DFT results

With vdW-DF-cx, we obtain for HgZnSe2 in P-4m2 (Pm order with 67% unlike pairs) (remark: doubtful: it includes the strain energy of another functional's geometry) an energy relative to the R3m ordering of -13.58 meV/atom.
With OFR2, we obtain for AISe (AgInSe2) in R3m (Pm order with 50% unlike pairs) (remark: doubtful: it includes the strain energy of another functional's geometry) an energy relative to the R3m ordering of 0.126 meV/atom.
With HSE12s, we obtain for TaTiNbW4Cr in R-3m (R-3m order with 0% unlike pairs) (remark: doubtful: it includes the strain energy of another functional's geometry) an energy relative to the R3m ordering of -1.569 meV/atom.